We ran GGA-PBE on cubic perovskite barium titanate (remark: doubtful) and found that its hole eff. mass (directional harmonic avg.) is 1.158 m₀.